compound	symmetry	method	remark	result
SrPb5Be24Hf6O42	P31m, no. 157	DFT (r2SCAN)	with spin-orbit coupling	energy relative to the most stable decomposition products 33 meV atom⁻¹
Si2O3	R-3c, no. 167	DFT (r2SCAN)	-	mean atomic volume 15 Å³/atom